We ran DFT (LDA) on monoclinic Hf2VSe6 (C2/m) (remark: doubtful: it includes the strain energy of another functional's geometry) and found that its ΔE_f is -1.09 eV/atom.